orthorhombic Si4TeS3 (Pmn21) | r2SCAN+rVV10 | atomic volume 21.5 Å³/atom